Computed values

formula; case; functional; remark; result
BHN(C(CH3)(NCH3))(CH3)* → BN(C(CH3)(NCH3))(CH3)* + H* on the Ru(10-11) surface; -; rev-vdW-DF2; not checked against measurements; reaction energy E_rxn, non-interacting separate adsorbates -0.48 eV
pristine monoclinic ZrO2(-111); etch step F2(g) → F (on 1 O and 1 Zr) + F (on 1 Zr), with the surface's Zr-O parted (F2 breaking its F-F bond), periodic slab with a lateral area of 1.33 nm²; r2SCAN+rVV10; not checked against measurements; reaction energy from separated reactants to product -2.47 eV
reaction Ti(cyclo[CCHCHCHCH])(Cp)* → Ti(Cp)* + cyclo[CCHCHCHCH]* on Si/Ti-terminated C54-TiSi2(131) (axes a < b < c); -; optB88-vdW//rev-vdW-DF2; "this method puts whole depositions too far uphill; an adsorbate's ring lies on the surface, and has nearly left its metal"; reaction energy E_rxn, non-interacting separate adsorbates -0.04 eV
the reaction CHCN* → CH* + CN* on Al-terminated NiAl(100); -; rev-vdW-DF2; not checked against measurements; reaction energy E_rxn, non-interacting separate adsorbates 0.13 eV
Si(110) with a monolayer of H (one on each outermost Si atom); "etch step (*Si)(*SiH)SiI2 + I2(g) → (*Si)SiI3 + *SiHI (I2 breaking the Si-Si chain bond; once the site has reacted with 1 HI), periodic slab with a lateral area of 1.25 nm²"; r2SCAN+rVV10; "not checked against measurements; other bonds change too"; reaction energy from separated reactants to product -2.76 eV
non-crystalline GeO2; reaction Ge-O + NH3 → Ge-NH2 + H-O of one molecule with one Ge-O bond, one 1.76 Å bond taken as representative, with Ge–O = 1.76, 1.76, 1.76, 1.77 Å around the attacked Ge and the leaving O bonded to 2 Ge at 126° to the bond; PBE0-D3(BJ) on r2SCAN+rVV10 geometries; "the same calculation in r2SCAN+rVV10 missed its lab check on reaction energies; a learned potential made the glass; other bonds change too; includes a lasting rearrangement of the glass"; product-state energy with the free molecule plus empty glass as the zero of energy (negative = more stable) 0.04 eV
bare Ge(100), with buckled dimers (p(2×2)); "reaction SiH3* → SiH2* + H* (further dissociation; following SiH3(NiPr2) → SiH3* + NiPr2*; the grafted Si is bonded to one Ge of the surface), 1.28 nm² slab cell"; RPBE//r2SCAN+rVV10; not checked against measurements; E_rxn to the product, at the best site located 0.04 eV
CHC(O)O(a) → CC(O)O(a) + H(a) on the Rh(100) facet; -; RPBE//rev-vdW-DF2; not checked against measurements; reaction energy E_rxn, non-interacting separate adsorbates -0.01 eV